Simulation summary

- Rb2CdI3Cl in Immm: SevenNet-l3i5 (machine-learned potential) formation energy from the elements -1.31 eV per atom
- RbNaPtH2 in R3m: RPA@r2SCAN formation energy from the elements -0.26 eV per atom